## 3C-silicon carbide (F-43m), Sn_Si, zero net charge
PBEsol (partly with r²SCAN force constants) + T-matrix results
remark: not checked against measurements; from a small supercell, whose images affect the defect strongly
lowest resonant phonon-scattering frequency (sharp or broad, from the scattering phase shifts): 4.6 THz